Computed values

| compound | symmetry | system | theory | remark | axial hyperfine parameter b of ⁹¹Zr (defined by A∥ = a + 2b) [MHz] |
|---|---|---|---|---|---|
| monoclinic ZrO2 | P21/c | Zn on Zr's site, charge -1, spin 1/2, about C1 symmetry, nucleus: Zr with 7 O at 2.06 to 2.28 Å, 2.13 Å from the atom with the most spin | HSE06 | this charge is never the stable one; the isotropic part lacks core polarization | 0.57 |